Computed values

| formula | space group | system | functional | result | expt. |
|---|---|---|---|---|---|
| Mn3Ge | Pm-3m, #221 | cell parameters taken from Ni3Ge | BLYP | net magnetic moment 1.25 μB per atom | unstrained Mn3Ge (D0_22, I4/mmm): saturation moment per atom = 0.23 μB (298 K, composition Mn3.4Ge) |
| MnFe7B4 | Cmm2 | +2.4% biaxial strain in the (001) plane | revTPSS | theoretical band gap 0.00 eV | - |
| LaAlO3 | Imma, #74 | (001) plane strained biaxially by +3.6% | DFT (r2SCAN) | longest distance from O to its first shell of neighbours 1.972 Å; strain normal to the (001) plane -1.698 % | - |
| ordered WSe1.25Te0.75 | Cm, #8 | (100) plane strained biaxially by -0.8% | PBE+D3(BJ) | energy relative to the unstrained cell 1.777 meV/atom; mean in-plane stress, positive in tension -1.678 GPa | - |